Calculated properties

CuGaAlO<sub>4</sub> (P4<sub>1</sub>22), temp. 300 K by DFT (r2SCAN) => cubic anharmonic force as a percentage of the harmonic force at classical thermal displacements 15, percentage contribution of four-phonon processes to the scattering of heat-carrying phonons 4, coherences' conductivity κ<sub>C</sub> as a percentage of total lattice thermal conductivity 4
ordered Hf<sub>0.5</sub>Zr<sub>0.5</sub>O<sub>2</sub> (I4<sub>1</sub>md), temp. 600 K by DFT (r2SCAN) => cubic anharmonic force as a percentage of the harmonic force at classical thermal displacements 19, percentage contribution of four-phonon processes to the scattering of heat-carrying phonons 12, coherences' conductivity κ<sub>C</sub> as a percentage of total lattice thermal conductivity 10
gallium iodate (P6<sub>3</sub>), temp. 300 K by DFT (r2SCAN) => cubic anharmonic force as a percentage of the harmonic force at classical thermal displacements 16, percentage contribution of four-phonon processes to the scattering of heat-carrying phonons 9, coherences' conductivity κ<sub>C</sub> as a percentage of total lattice thermal conductivity 16
Ba4As2S (I-42d), at 600 K by r2SCAN+rVV10 => cubic anharmonic force as a percentage of the harmonic force at classical thermal displacements 27, percentage contribution of four-phonon processes to the scattering of heat-carrying phonons 16, coherences' conductivity κ<sub>C</sub> as a percentage of total lattice thermal conductivity 36
BaNi(SeO<sub>3</sub>)<sub>2</sub> (C2/c), temp. 300 K by r2SCAN+U => cubic anharmonic force as a percentage of the harmonic force at classical thermal displacements 17, percentage contribution of four-phonon processes to the scattering of heat-carrying phonons 21, coherences' conductivity κ<sub>C</sub> as a percentage of total lattice thermal conductivity 24
Na10SrSn12 (I-43m), at 300 K by DFT (r2SCAN) => cubic anharmonic force as a percentage of the harmonic force at classical thermal displacements 24, percentage contribution of four-phonon processes to the scattering of heat-carrying phonons 11, coherences' conductivity κ<sub>C</sub> as a percentage of total lattice thermal conductivity 29
NaH6TeO6F (R3), at 300 K by r2SCAN+rVV10 => cubic anharmonic force as a percentage of the harmonic force at classical thermal displacements 20, percentage contribution of four-phonon processes to the scattering of heat-carrying phonons 14, coherences' conductivity κ<sub>C</sub> as a percentage of total lattice thermal conductivity 15
SrCrO4 (I41/a), at 600 K by DFT (r2SCAN) => cubic anharmonic force as a percentage of the harmonic force at classical thermal displacements 20, percentage contribution of four-phonon processes to the scattering of heat-carrying phonons 23, coherences' conductivity κ<sub>C</sub> as a percentage of total lattice thermal conductivity 30
AgInSeS (Cc), temp. 300 K by r2SCAN+rVV10 => cubic anharmonic force as a percentage of the harmonic force at classical thermal displacements 23, percentage contribution of four-phonon processes to the scattering of heat-carrying phonons 40, coherences' conductivity κ<sub>C</sub> as a percentage of total lattice thermal conductivity 23
V<sub>2</sub>O<sub>3</sub>F (Cmcm), temp. 300 K by r2SCAN+U => cubic anharmonic force as a percentage of the harmonic force at classical thermal displacements 15, percentage contribution of four-phonon processes to the scattering of heat-carrying phonons 4, coherences' conductivity κ<sub>C</sub> as a percentage of total lattice thermal conductivity 2
CaGa<sub>2</sub>P<sub>2</sub> (P6<sub>3</sub>/mmc), temp. 300 K by DFT (r2SCAN) => cubic anharmonic force as a percentage of the harmonic force at classical thermal displacements 18, percentage contribution of four-phonon processes to the scattering of heat-carrying phonons 5, coherences' conductivity κ<sub>C</sub> as a percentage of total lattice thermal conductivity 2
ZnInAlTe<sub>2</sub>Se<sub>2</sub> (P1), temp. 600 K by r2SCAN+rVV10 => cubic anharmonic force as a percentage of the harmonic force at classical thermal displacements 26, percentage contribution of four-phonon processes to the scattering of heat-carrying phonons 14, coherences' conductivity κ<sub>C</sub> as a percentage of total lattice thermal conductivity 3
beta-copper(I) tetrachloroaluminate, temp. 300 K by r2SCAN+rVV10 => cubic anharmonic force as a percentage of the harmonic force at classical thermal displacements 22, percentage contribution of four-phonon processes to the scattering of heat-carrying phonons 22, coherences' conductivity κ<sub>C</sub> as a percentage of total lattice thermal conductivity 28
CaRuO<sub>4</sub> (I4<sub>1</sub>/amd), temp. 300 K by DFT (r2SCAN) => cubic anharmonic force as a percentage of the harmonic force at classical thermal displacements 17, percentage contribution of four-phonon processes to the scattering of heat-carrying phonons 19, coherences' conductivity κ<sub>C</sub> as a percentage of total lattice thermal conductivity 14
Ag<sub>2</sub>GeTe<sub>3</sub> (Cmc2<sub>1</sub>), temp. 300 K by r2SCAN+rVV10 => cubic anharmonic force as a percentage of the harmonic force at classical thermal displacements 25, percentage contribution of four-phonon processes to the scattering of heat-carrying phonons 30, coherences' conductivity κ<sub>C</sub> as a percentage of total lattice thermal conductivity 21
InVO(PO<sub>4</sub>) (P-1), temp. 300 K by r2SCAN+U => cubic anharmonic force as a percentage of the harmonic force at classical thermal displacements 14, percentage contribution of four-phonon processes to the scattering of heat-carrying phonons 6, coherences' conductivity κ<sub>C</sub> as a percentage of total lattice thermal conductivity 6
ZnIrAsO6 (P-31c), at 600 K by DFT (r2SCAN) => cubic anharmonic force as a percentage of the harmonic force at classical thermal displacements 17, percentage contribution of four-phonon processes to the scattering of heat-carrying phonons 14, coherences' conductivity κ<sub>C</sub> as a percentage of total lattice thermal conductivity 13
Au<sub>2</sub>InSbSe<sub>4</sub> (P1), temp. 300 K by r2SCAN+rVV10 => cubic anharmonic force as a percentage of the harmonic force at classical thermal displacements 22, percentage contribution of four-phonon processes to the scattering of heat-carrying phonons 15, coherences' conductivity κ<sub>C</sub> as a percentage of total lattice thermal conductivity 23
BaCo(SeO<sub>3</sub>)<sub>2</sub> (Pnma), temp. 300 K by r2SCAN+U => cubic anharmonic force as a percentage of the harmonic force at classical thermal displacements 17, percentage contribution of four-phonon processes to the scattering of heat-carrying phonons 16, coherences' conductivity κ<sub>C</sub> as a percentage of total lattice thermal conductivity 23
hexagonal Li2O2 (P63/mmc), at 300 K by DFT (r2SCAN) => cubic anharmonic force as a percentage of the harmonic force at classical thermal displacements 27, percentage contribution of four-phonon processes to the scattering of heat-carrying phonons 18, coherences' conductivity κ<sub>C</sub> as a percentage of total lattice thermal conductivity 8
BiMg<sub>2</sub>IrO<sub>8</sub> (Cmmm), temp. 600 K by DFT (r2SCAN) => cubic anharmonic force as a percentage of the harmonic force at classical thermal displacements 20, percentage contribution of four-phonon processes to the scattering of heat-carrying phonons 11, coherences' conductivity κ<sub>C</sub> as a percentage of total lattice thermal conductivity 6
zircon-type praseodymium orthovanadate, temp. 600 K by DFT (r2SCAN) => cubic anharmonic force as a percentage of the harmonic force at classical thermal displacements 20, percentage contribution of four-phonon processes to the scattering of heat-carrying phonons 14, coherences' conductivity κ<sub>C</sub> as a percentage of total lattice thermal conductivity 9
K<sub>2</sub>PtS<sub>2</sub> (Immm), temp. 600 K by DFT (r2SCAN) => cubic anharmonic force as a percentage of the harmonic force at classical thermal displacements 29, percentage contribution of four-phonon processes to the scattering of heat-carrying phonons 20, coherences' conductivity κ<sub>C</sub> as a percentage of total lattice thermal conductivity 8
Mg<sub>2</sub>NiO<sub>4</sub> (Imma), temp. 600 K by r2SCAN+U => cubic anharmonic force as a percentage of the harmonic force at classical thermal displacements 20, percentage contribution of four-phonon processes to the scattering of heat-carrying phonons 6, coherences' conductivity κ<sub>C</sub> as a percentage of total lattice thermal conductivity 5
SrCo4O8 (C2/m), at 600 K by r2SCAN+U => cubic anharmonic force as a percentage of the harmonic force at classical thermal displacements 19, percentage contribution of four-phonon processes to the scattering of heat-carrying phonons 9, coherences' conductivity κ<sub>C</sub> as a percentage of total lattice thermal conductivity 6
manganese aluminum germanide (Pnma), temp. 300 K by DFT (r2SCAN) => cubic anharmonic force as a percentage of the harmonic force at classical thermal displacements 19, percentage contribution of four-phonon processes to the scattering of heat-carrying phonons 6, coherences' conductivity κ<sub>C</sub> as a percentage of total lattice thermal conductivity 7
ZrSiTe<sub>4</sub> (Cmc2<sub>1</sub>), temp. 600 K by r2SCAN+rVV10 => cubic anharmonic force as a percentage of the harmonic force at classical thermal displacements 25, percentage contribution of four-phonon processes to the scattering of heat-carrying phonons 9, coherences' conductivity κ<sub>C</sub> as a percentage of total lattice thermal conductivity 3
Ba4MnGa2S6F4 (Cmce), at 300 K by DFT (r2SCAN) => cubic anharmonic force as a percentage of the harmonic force at classical thermal displacements 20, percentage contribution of four-phonon processes to the scattering of heat-carrying phonons 9, coherences' conductivity κ<sub>C</sub> as a percentage of total lattice thermal conductivity 15
La<sub>3</sub>MgAlSe<sub>7</sub> (P6<sub>3</sub>), temp. 300 K by r2SCAN+rVV10 => cubic anharmonic force as a percentage of the harmonic force at classical thermal displacements 18, percentage contribution of four-phonon processes to the scattering of heat-carrying phonons 5, coherences' conductivity κ<sub>C</sub> as a percentage of total lattice thermal conductivity 11
K2NiF4-type barium orthostannate, temp. 300 K by DFT (r2SCAN) => cubic anharmonic force as a percentage of the harmonic force at classical thermal displacements 16, percentage contribution of four-phonon processes to the scattering of heat-carrying phonons 8, coherences' conductivity κ<sub>C</sub> as a percentage of total lattice thermal conductivity 4
MgCr<sub>5</sub>S<sub>8</sub> (I-4m2), temp. 600 K by DFT (r2SCAN) => cubic anharmonic force as a percentage of the harmonic force at classical thermal displacements 23, percentage contribution of four-phonon processes to the scattering of heat-carrying phonons 8, coherences' conductivity κ<sub>C</sub> as a percentage of total lattice thermal conductivity 6
2H-AuAlO2 (P63/mmc), at 600 K by DFT (r2SCAN) => cubic anharmonic force as a percentage of the harmonic force at classical thermal displacements 21, percentage contribution of four-phonon processes to the scattering of heat-carrying phonons 16, coherences' conductivity κ<sub>C</sub> as a percentage of total lattice thermal conductivity 2